## La₅YO₉ (lanthanum yttrium oxide) (space group P31m, No. 157)
HSE06 results
E_f: -3.53 eV per atom

## Ba₄CoCuO₆ (barium cobalt copper oxide) (space group C2/m, No. 12)
PBEsol results
E_f: -2.09 eV per atom

## NbRu3 (space group Pmm2)
MACE-MPA-0 (machine-learned potential) results
E_f: -0.07 eV per atom

## AsCdHfN (space group R-3m, No. 166)
HSE06 results
remark: doubtful: it includes the strain energy of another functional's geometry
E_f: -0.76 eV per atom

## intermetallic RuRh₃ (space group Cmmm, No. 65)
PET-MAD-S 1.6 (machine-learned potential) results
E_f: 0.05 eV per atom

## intermetallic Ti₃Ir (space group Cmcm, No. 63)
PBEsol results
E_f: -0.57 eV per atom

## intermetallic Cu₅AuGa₂ (space group I4/mmm, No. 139)
RPA@r²SCAN results
E_f: -0.09 eV per atom

## intermetallic MgSc₂Cd (space group Fm-3m, No. 225)
HSE06 results
E_f: -0.20 eV per atom

## intermetallic NbAgNi₄ (space group F-43m, No. 216)
optPBE-vdW results
E_f: -0.15 eV per atom

## La2TeS (space group R3m)
PET-MAD-S 1.6 (machine-learned potential) results
E_f: -2.11 eV per atom

## BeAg2SnSe4 (space group I-4)
MACE-MPA-0 (machine-learned potential) results
E_f: -0.39 eV per atom

## HgTe (mercury telluride) (space group P4₂/mnm, No. 136)
PBEsol results
E_f: -0.10 eV per atom
experiment: HgTe (F-43m): formation enthalpy = -7.6 kcal/mol (298 K)

## AgBr₃I₃Sr (space group P1, No. 1)
PET-OMAD-S (machine-learned potential) results
E_f: -0.92 eV per atom

## intermetallic NbMn₄Mg (space group F-43m, No. 216)
rSCAN results
remark: doubtful: it includes the strain energy of another functional's geometry
E_f: 0.12 eV per atom

## Zr3Si (space group I4/mmm)
HSE06 results
remark: doubtful: it includes the strain energy of another functional's geometry
E_f: -0.33 eV per atom
experiment: Zr3Si (P42/n): formation enthalpy = -52 kcal/mol (single crystal, 298.15 K)

## intermetallic YZrIr₂Al (space group I-4m2, No. 119)
HSE06 results
E_f: -0.96 eV per atom

## Sr₄CaS₅ (strontium calcium sulfide) (space group I4/mmm, No. 139)
HSE06 results
E_f: -2.32 eV per atom

## O₈SeTe₃ (space group C2, No. 5)
r²SCAN+D3(BJ)-ATM results
remark: doubtful: it includes the strain energy of another functional's geometry
E_f: -0.98 eV per atom

## Al4PAsSb2 (space group P3m1)
PET-OMat-S (machine-learned potential) results
E_f: -0.29 eV per atom

## AlGa₂SbTe₃ (space group Cm, No. 8)
r²SCAN results
E_f: -0.38 eV per atom

## Hf4GaPb (space group I422)
MACE-MPA-0 (machine-learned potential) results
E_f: -0.15 eV per atom

## intermetallic VAg₃ (space group Pm-3m, No. 221)
HSE06 results
E_f: 0.10 eV per atom

## intermetallic W₂IrAg (space group Pmmm, No. 47)
rSCAN results
remark: doubtful: it includes the strain energy of another functional's geometry
E_f: 0.28 eV per atom

## PSi (space group R-3m, No. 166)
RPA@r²SCAN results
E_f: -0.18 eV per atom
experiment: PSi (Cmc21): formation enthalpy = -15 kcal/mol

## ReAlSi (rhenium aluminum silicide) (space group I4mm, No. 107)
SevenNet-0 (machine-learned potential) results
E_f: -0.45 eV per atom

## Sr6S5Te (space group C2/m)
PET-OMAD-S (machine-learned potential) results
E_f: -2.10 eV per atom

## Sr4OSe3 (space group Pmmm)
r²SCAN+D3(BJ) results
E_f: -2.40 eV per atom

## intermetallic NbZn₂ (space group P6/mmm, No. 191)
WC results
E_f: -0.09 eV per atom

## Ge₇S₃Se₄ (space group R3m, No. 160)
optPBE-vdW results
remark: doubtful: it includes the strain energy of another functional's geometry
E_f: -0.26 eV per atom

## WMo3N4 (space group P-3m1)
r²SCAN results
E_f: -0.43 eV per atom

## BCRb (space group P6₃/mmc, No. 194)
TM results
remark: doubtful: it includes the strain energy of another functional's geometry
E_f: 0.39 eV per atom

## intermetallic TiAuGa (space group F-43m, No. 216)
RPA@r²SCAN results
E_f: -0.38 eV per atom